DFT results

We ran r2SCAN on Co3IrPt4 (space group Pmma, orthorhombic) and found that its magnetisation μ_0M is 0.85 T and its electron spin polarisation at ε_F is -37 %. We ran r2SCAN on Hf3Fe8Ga (space group R3m, rhombohedral) and found that its site-projected magnetic moment of Ga is -0.10 Bohr magnetons. We ran r2SCAN on TaVMn2Ir2Al2 (space group P-4m2, tetragonal) and found that its magnetic moment is 0.00 μB per atom. When Ag6Au (space group R-3m, rhombohedral) is calculated with r2SCAN, the imaginary part of the dielectric constant due to interband transitions at 0.5 eV is 57, the imaginary part of the dielectric constant due to interband transitions at 0.75 eV is 14, the imaginary part of the dielectric constant due to interband transitions at 1 eV is 5.5, the imaginary part of the dielectric constant due to interband transitions at 1.25 eV is 2.8, the imaginary part of the dielectric constant due to interband transitions at 1.5 eV is 1.6 and the imaginary part of the dielectric constant due to interband transitions at 2 eV is 0.70.